{"compound": "single Rh adatom at an A-type step on Rh(111) with 50% In in the edge row, at every other site", "method": "r2SCAN+rVV10", "remark": "this method missed its lab check on barriers; the slab's magnetism may be an artefact; the added element's arrangement is assumed", "activation energy for adatom hopping on the upper terrace [eV]": 0.181, "hopping activation energy along the base of the step [eV]": 0.695, "Ehrlich–Schwöbel barrier via hopping (saddle-point energy at the step minus that on the terrace) [eV]": 0.803, "additional step-edge barrier for exchange descent, taken as descent saddle energy minus terrace saddle energy [eV]": 0.065}
{"compound": "single Cu adatom at an A-type step on Cu(111) with 50% Ge in the edge row, at every other site", "method": "PBEsol", "remark": "the same calculation in r2SCAN+rVV10 missed its lab check on barriers; the added element's arrangement is assumed", "activation energy for adatom hopping on the upper terrace [eV]": 0.086, "hopping activation energy along the base of the step [eV]": 0.354, "step-edge crossing barrier for a downward hop, referenced to the adatom at the upper edge [eV]": 0.404, "Ehrlich–Schwöbel barrier via hopping (saddle-point energy at the step minus that on the terrace) [eV]": 0.505, "downhill exchange barrier at the step, from the upper edge [eV]": 0.140, "additional step-edge barrier for exchange descent, taken as descent saddle energy minus terrace saddle energy [eV]": 0.240}
{"compound": "single Ir adatom at an A-type step on Ir(111) with 50% Al in the edge row, at every other site", "method": "PBEsol", "remark": "the same calculation in r2SCAN+rVV10 missed its lab check on barriers; the adatom is metastable, as it's lower once it enters or rearranges the surface; the added element's arrangement is assumed", "activation energy for adatom hopping on the upper terrace [eV]": 0.410, "hopping activation energy along the base of the step [eV]": 1.385, "step-edge crossing barrier for a downward hop, referenced to the adatom at the upper edge [eV]": 1.047, "Ehrlich–Schwöbel barrier via hopping (saddle-point energy at the step minus that on the terrace) [eV]": 0.053, "downhill exchange barrier at the step, from the upper edge [eV]": 0.095, "additional step-edge barrier for exchange descent, taken as descent saddle energy minus terrace saddle energy [eV]": -0.900}
{"compound": "a single Ru adatom at a B step (with a triangular microfacet), with W in every third site of its edge, of Ru(0001)", "method": "PBEsol", "remark": "the same calculation in r2SCAN+rVV10 missed its lab check on barriers; the added element's arrangement is assumed", "activation energy for adatom hopping on the upper terrace [eV]": 0.748, "hopping activation energy along the base of the step [eV]": 0.751, "step-edge crossing barrier for a downward hop, referenced to the adatom at the upper edge [eV]": 0.787, "Ehrlich–Schwöbel barrier via hopping (saddle-point energy at the step minus that on the terrace) [eV]": -0.034, "downhill exchange barrier at the step, from the upper edge [eV]": 0.838, "additional step-edge barrier for exchange descent, taken as descent saddle energy minus terrace saddle energy [eV]": 0.016}